Calculated properties

| Formula | Symmetry | Case | Theory | Result |
|---|---|---|---|---|
| cubic Ru2HfSi | Fm-3m | - | r2SCAN | Ru root mean square displacement (1D RMSD) at 298 K 0.053 Å; Hf root mean square displacement (1D RMSD) at 298 K 0.052 Å; Si root mean square displacement (1D RMSD) at 298 K 0.071 Å |
| monoclinic CuGeSiP3 | Cm | evaluated at temperature T = 600 K | r2SCAN | third- to second-order force ratio F_3/F_2 in percent at classical thermal displacements 22; percentage contribution of four-phonon processes to the scattering of heat-carrying phonons 11; percentage of lattice thermal conductivity from wave-like tunnelling 1 |